DFT results

Within PET-OMat-S (machine-learned potential), tetragonal ZrFe2BaO6 (space group P4/mmm, tetragonal) (remark: without LO-TO splitting) is found to have a highest Γ-point phonon frequency of 774 1/cm.

cubic SnAuNa2 (space group F-43m, cubic) was studied in PET-MAD-S 1.6 (machine-learned potential) (remark: without LO-TO splitting), where its highest Γ-point phonon frequency equals 207 1/cm.

β-Zr2N2S (uniaxial strain ∥ [1-100]: +3%) was studied in r²SCAN (remark: without LO-TO splitting), where its highest Γ-point phonon frequency equals 654 1/cm.

A two-dimensional (2D) nanosheet of CdCl2 (strained +0.8% along both in-plane axes) was studied in SevenNet-0 (machine-learned potential) (remark: without LO-TO splitting), where its highest Γ-point phonon frequency equals 193 1/cm.

Within GGA-PBEsol, pretulite (ScPO4) (remark: without LO-TO splitting) is found to have a highest Γ-point phonon frequency of 1055 1/cm.

rhombohedral ScSbSTe2 (space group R3m, rhombohedral) was studied in PET-OMat-S+D3(BJ) (machine-learned potential) (remark: without LO-TO splitting), where its highest Γ-point phonon frequency equals 262 1/cm.

Within GGA-PBE, BaAlGe (space group P-6m2) (remark: without LO-TO splitting) is found to have a highest Γ-point phonon frequency of 328 1/cm.

Within MACE-MPA-0 (machine-learned potential), orthorhombic SnBi2Au2Sb (space group Pmm2, orthorhombic) (remark: doubtful: it relaxed to a cell whose proportions differ from the given one's by over 8%; without LO-TO splitting) is found to have a highest Γ-point phonon frequency of 128 1/cm.